Calculated properties

We ran harmonic transition-state theory on optB88-vdW//rev-vdW-DF2 on Mo(CH2CHCH2)4* → Mo(CH2CHCH2)3(CH2CHCH)* + H* on Mo(110) precovered with 11.4 H/nm² (slab cell with a surface area of 1.75 nm²) (remark: the same calculation in rev-vdW-DF2 missed its lab check on clean surfaces' barriers; any barrier to entering the layer is left out; may be too fast, as any rise to the separated fragments isn't counted) and found that its base-10 logarithm of the reaction probability per incident gas molecule at 300 °C, if not blocked by the layer is 0.0. We ran DD-PBE0 on HSE06 geometries on Ir on Ga's site in wurtzite GaN (P63mc) (charge +1, spin 1/2, about Cs symmetry, nucleus: Ga with 4 N at 1.94 to 1.98 Å, 3.26 Å from the atom with the most spin, mean of 2 alike) and found that its ⁶⁹Ga quadrupolar coupling constant CQ is 11.2 MHz and its spin density integrated over the atom's Voronoi cell is 0.005 electrons. When thermal ALD of iridium on Ir(100) from (1,5-cyclooctadiene)(cyclopentadienyl)iridium and NH3 (doses: 10 Pa for 2 s then 100 Pa for 10 s, with 5 s purges, cod: 1,5-cyclooctadiene) is calculated with a mean-field microkinetic model on optB88-vdW//rev-vdW-DF2 (worse than guessing on published processes) (remark: this model missed its lab check; the model has no sink for the precursor's carbon, so any that stays limits growth; no sign that the precursor is stable), the maximum ALD window temperature in a 50–400 °C scan is 400 °C. When an O atom (bonded to 4 Zn; 2.55 Å from the defect) at an O vacancy with one H 2.3 Å away (charge -1; as H on metal; the missing O was bonded to 1 In and 3 Zn; the metals nearest to the vacant site are In at 1.5 Å, Zn at 1.7 Å, Zn at 1.9 Å, Zn at 2.4 Å and Zn at 3.4 Å) in non-crystalline In-Zn oxide of metal composition In:Zn = 1:1 is calculated with r2SCAN meta-GGA (remark: not checked against measurements; a learned potential made the glass; it may ionize in a larger cell; metals trap two of the electrons, and in HSE06 such forms are almost never as stable as charge +1; without the cell's charged background, about 0.2 eV higher per unit of positive charge; with the core hole its sign may differ), the initial-state chemical shift of the O 1s binding energy from its mean in the defect-free film is 0.14 eV and the defect-induced initial-state shift in the O 1s binding energy of the same atom is -0.18 eV. We ran r2SCAN on r2SCAN+rVV10 geometries on a C atom (in C6H18N3Ti; bonded to 3 H and N; one of 6 alike) of the adsorbed product of the step O-H* + Ti(NMe2)4 → O-Ti(NMe2)3* + HNMe2 on hydroxylated monoclinic ZrO2(-111), with 4.5 bridging OH per nm² (coverage 0.75 per nm²) (remark: the product may have lower forms) and found that its ground-state Bader charge of C is 0.35 e, its q_Bader(C) with the core hole (hole charge included) is -0.77 e, its gain in QTAIM electron population of the adsorbate due to the core hole (exaggerates the charge transfer) is 0.16 and its spread of initial-state C 1s binding-energy shifts over like sites (maximum minus minimum) is 0.38 eV. When the reaction Rh(C2H4)2(acac)* → Rh(C2H4)2* + acac* on Rh(111) precovered with 7.6 CO per nm² (1.57 nm² cell, acac: acetylacetonate) is calculated with RPBE//rev-vdW-DF2 (remark: the barrier may be far too high, as the path may not begin at the reactant's lowest pose; DFT didn't follow the whole path), the saddle-point energy with respect to the gaseous reactant is 3.55 eV and the change in apparent activation energy relative to the clean surface, both measured from the gas phase is 2.70 eV. When GaAlAs2 (P-4m2) with C on 6.25% of the As sites (1.4×10²¹ cm⁻³) (ordered alloy, periodic array of neutral dopants, at the undoped r2SCAN lattice, no spin-orbit coupling) is calculated with HSE06 on r2SCAN geometries (remark: this method missed its lab check), the rigid-band c-axis hole optical mass of the dopant-free host at the same carrier concentration is 0.493 m0 and the rigid-band in-plane (⊥ c) optical effective mass of the undoped host at the same hole density is 0.495 m0. We ran PBE0-D3(BJ)//ωB97X-D3(BJ) on the gas-phase dissociative ionization e⁻ + TeCl(NEt2) → Te(NEt2)⁺ + Cl + 2 e⁻ (remark: not checked against measurements; a ground state's spin is unsure) and found that its 0 K thermochemical threshold energy is 10.01 eV. We ran rev-vdW-DF2 on Al(acac) adsorbed on Al/Cu-terminated θ-CuAl2(101) (acac: acetylacetonate) (remark: this method missed its lab check) and found that its formation energy taking Al(s), CH4(g), H2O(g) and H2(g) as the reference states is 3.26 eV. When the reaction Zr(CH3)CpCl2* → ZrCpCl2* + CH3* on Al-terminated D023-ZrAl3(110) is calculated with harmonic transition-state theory on rev-vdW-DF2 (remark: this method missed its lab check on barriers), the 200 °C forward rate constant, log10(k/s⁻¹) is 12.2, the 300 °C forward rate constant, log10(k/s⁻¹) is 12.3, the 400 °C forward rate constant, log10(k/s⁻¹) is 12.4 and the log10 of the reverse rate coefficient in s⁻¹ per surface site at 300 °C, for unit coverages of the reacting species is 6.8. We ran r2SCAN + transition-state theory with r2SCAN vibrations on interstitial Hf in Al3Hf (I4/mmm) (D022 structure) (remark: this method missed its lab check on diffusion in compounds; its lowest form is Hf on Al's site plus Al interstitial; a lower path may exist) and found that its log₁₀(Dd / cm² s⁻¹) of the defect itself at 300 °C, perpendicular to the c axis is -15.9. When sulfur trapped by the silicon vacancy in hexagonal VSi2 (vanadium disilicide) (P6_222, hexagonal) (S coordination: 5 V + 7 Si, incl. E_f of the Si vacancy, μ_S from S2(g), μ_Si from elemental Si) is calculated with r2SCAN meta-GGA (remark: not checked against measurements), the heat of solution without zero-point correction is 0.20 eV and the heat of solution with zero-point correction is 0.23 eV.